When oxygen vacancy near the a-SiO<sub>2</sub>/a-InGaZnO<sub>4</sub> interface (model 2) (mixed In/Si/Zn coordination (1/1/1), 0.5 Å inside a-InGaZnO<sub>4</sub> from interface 1) is calculated with r2SCAN meta-GGA (remark: one site in one model; one charge is only metastable; the glass itself may hold the carrier; includes a wider rearrangement of the stack; not converged with the cell's size; a lower structure may be missing; the same calculation in HSE06 missed its lab check), the +2/+1 CTL referenced to the VBM of amorphous InGaZnO<sub>4</sub> is 2.15 eV and the +2/0 CTL referenced to the VBM of amorphous InGaZnO<sub>4</sub> is 1.91 eV.
We ran HSE06 hybrid DFT on V_O near the a-Al<sub>2</sub>O<sub>3</sub>/a-InGaZnO<sub>4</sub> interface (6.4 Å deep in a-InGaZnO<sub>4</sub>, measured from interface 1) (remark: one site in one model; a metastable level; the glass itself may hold the carrier; this method missed its lab check) and found that its +1/0 CTL referenced to the VBM of amorphous InGaZnO<sub>4</sub> is 2.41 eV.